Be2Ge2AsP3 in C2 was studied in r2SCAN, where its rms displacement at 298 K (As, a) equals 0.074 Å, its rms displacement at 298 K (As, b) equals 0.073 Å, its rms displacement at 298 K (As, c) equals 0.074 Å, its rms displacement at 298 K (P, a) equals 0.075 Å, its rms displacement at 298 K (P, b) equals 0.074 Å and its rms displacement at 298 K (P, c) equals 0.074 Å.